- TiGeSi(001) surface (C2/c), t_film = 10.9 Å: DFT-PBEsol density of states within about 0.2 eV of the Fermi energy 0.685 states/eV per atom
- AuAg(101) surface (P4/mmm), t_film = 9.4 Å: DFT (r2SCAN) density of states within about 0.2 eV of the Fermi energy 0.286 states/eV per atom
- NiFeB2(100) surface (Pmn21), t_film = 6.1 Å: DFT-PBE (remark: doubtful) density of states within about 0.2 eV of the Fermi energy 0.532 states/eV per atom
- LuTaS2Se2 (Pm): PBE+D3(BJ) density of states within about 0.2 eV of the Fermi energy 0.135 states/eV per atom
- Co, film, in (0001) orientation,, with a thickness of about 14 Å: DFT-PBEsol density of states within about 0.2 eV of the Fermi energy 0.900 states/eV per atom, spin polarization around the Fermi energy -64.40 %, maximum local spin moment 1.742 Bohr magnetons
- Sn2RuPdLa(100) surface (I-4m2), t_film = 6.7 Å: DFT-PBE density of states within about 0.2 eV of the Fermi energy 0.553 states/eV per atom
- TiZrHfN3(010) surface (Imm2), t_film = 6.7 Å: DFT-PBE density of states within about 0.2 eV of the Fermi energy 0.343 states/eV per atom
- Pb3C2Ge(11-20) surface (P3m1), t_film = 3.9 Å: DFT-PBEsol density of states within about 0.2 eV of the Fermi energy 0.330 states/eV per atom